Task: estimate the r2SCAN+rVV10 result for monoclinic Cu2NS4 in C2/m.
Answer: net spin moment 0.00 μB per atom

Q: What does r2SCAN+rVV10 give for AlSiO2(AsO4) in P212121?
A: The conduction-band density of states effective mass is 0.60 m₀, the hole DOS mass is 11.39 m₀, the minimum CB to CB+1 separation ΔE_min around the CBM is 0.37 eV, the electron effective mass in the lightest direction is 0.59 m₀, the m*_e along the heaviest axis is 0.64 m₀ and the energy of the lowest opposite-spin conduction state above the conduction band minimum is 0.00 eV.

Task: estimate the r2SCAN+rVV10 result for trigonal SiBCP in P3m1.
Answer: bulk modulus B 193 GPa

Task: estimate the DFT (r2SCAN) result for cubic FeMoGe in F-43m.
Answer: net spin moment 0.00 μB per atom

Q: What does DFT (r2SCAN) give for cubic Na3SeF in Pm-3m?
A: The net spin moment is 0.00 μB per atom.

Task: estimate the r2SCAN+rVV10 result for monoclinic W3ZrSrBa3O6N6 in Cc.
Answer: cell volume per atom 14.1 Å3/atom

Task: estimate the r2SCAN0 result for trigonal Ba35LiO36 in P3m1.
Answer: cell volume per atom 20.2 Å3/atom

Q: What does hybrid DFT (HSE06) give for orthorhombic Be3MgO4 in Pmn21?
A: The computed band gap is 7.75 eV.

Task: estimate the the study of a defect (r2SCAN, against HSE06's band edges) result for a calcium substitutional on yttrium (CaY) in orthorhombic AgYBr2Cl2 in Cmmm.
Answer: defect formation energy for a midgap Fermi level, minimized over the allowed atomic chemical potentials -0.26 eV

Task: estimate the RPBE result for CsCuHfSe3 in Cmcm (slab: large) (remark: relaxed again to a volume 11% larger than its try's).
Answer: ΔE_ads(CO) at the RPBE level -0.69 eV

Q: What does DFT (r2SCAN) give for orthorhombic Ir3Ni13 in Amm2?
A: The computed band gap is 0.00 eV.

Task: estimate the r2SCAN+rVV10 result for monoclinic Pa3CsO2N4 in P21/c.
Answer: G 53 GPa and modulus of elasticity 140 GPa

Task: estimate the DFT (r2SCAN) result for rhombohedral Zr32O9N27 in R-3m.
Answer: cell volume per atom 12.2 Å3/atom

Task: estimate the DFT (r2SCAN) result for tetragonal Ga2Nd2SrO7 in P42/mnm.
Answer: crystallographic density D_x 6.94 g/cm3 and signed distance to the hull of all other phases (positive above) 9 meV/atom

Task: estimate the DFT (r2SCAN) result for Pt17Ge9 in Cm.
Answer: computed band gap 0.00 eV

Q: What does r2SCAN+D4 give for the monoclinic Mo3AlSi2ON8H3(111) surface in Cm (remark: may be polar)?
A: The surface formation energy is 2.85 J/m^2.

Q: What does hybrid DFT (HSE06) give for tetragonal Cr2Mg3F12 in P-421m?
A: The computed band gap is 5.27 eV.

Task: estimate the r2SCAN+rVV10 result for Sc2TeO6 in P321.
Answer: m_e* 0.96 m₀

Task: estimate the DFT (r2SCAN) result for CrOCl in Pmmn (remark: the magnetic order is undecided).
Answer: net spin moment 1.00 μB per atom

Task: estimate the hybrid DFT (HSE06) result for orthorhombic CuNdO3 in Pnma (remark: 4f levels left out).
Answer: computed minimum direct band gap 1.39 eV

Q: What does HSE06+D3 give for hexagonal BaSe2 in P63/mmc?
A: The net spin moment is 0.00 μB per atom.

Task: estimate the DFT (r2SCAN) result for triclinic Ti4Cu3NaO12 in P-1.
Answer: crystallographic density D_x 4.78 g/cm3, signed distance to the hull of all other phases (positive above) 79 meV/atom, crystal binding energy relative to isolated atoms 5.59 eV atom⁻¹ and total DOS at the Fermi energy 0.29 per eV per atom

Task: estimate the hybrid DFT (HSE06) result for tetragonal Be2SrN2 in I4/mcm.
Answer: computed minimum direct band gap 3.19 eV, computed band-gap energy (incl. SOC) 3.07 eV, crystallographic density D_x 3.77 g/cm3 and signed distance to the hull of all other phases (positive above) -121 meV/atom

Task: estimate the DFT (r2SCAN) result for D019 SnMn3.
Answer: crystallographic density D_x 7.14 g/cm3, signed distance to the hull of all other phases (positive above) 17 meV/atom, crystal binding energy relative to isolated atoms 3.28 eV atom⁻¹ and total DOS at the Fermi energy 0.72 per eV per atom

Q: What does DFT (r2SCAN) give for rhombohedral In2Hf2C in R-3m?
A: The net spin moment is 0.00 μB per atom.

Task: estimate the hybrid DFT (HSE06) result for monoclinic Th3GdLaCa3Br24 in Pm.
Answer: computed band gap 3.13 eV

Task: estimate the r2SCAN, against HSE06's band edges result for interstitial H in CaAl2Si2As2 in R-3m.
Answer: donor ionization energy ΔE_D from the conduction band edge 0.69 eV, acceptor ionization energy 0.06 eV, energy separation between the deepest defect level and the nearest band edge 0.06 eV and formation energy of H_i⁺ at the VBM 1.44 eV

Task: estimate the r2SCAN+rVV10 result for monoclinic AlZn2SbTe2 in Cc.
Answer: net spin moment 0.00 μB per atom

Task: estimate the r2SCAN+rVV10 result for the triclinic Be2Hg16GdLiSe20(011) surface in P1.
Answer: surface formation energy 0.36 J/m^2

Q: What does DFT (r2SCAN) give for Al24SnGe4TcO48 in C2?
A: The crystallographic density D_x is 4.06 g/cm3, the signed distance to the hull of all other phases (positive above) is 26 meV/atom and the crystal binding energy relative to isolated atoms is 6.11 eV atom⁻¹.

Task: estimate the DFT (r2SCAN) result for Zr12Ta5C16O2 in P-3m1.
Answer: heat of formation -1.14 eV atom⁻¹

Q: What does DFT (r2SCAN) give for the orthorhombic Zr6CsSe8(010) surface in Pmm2?
A: The surface formation energy is 0.16 J/m^2.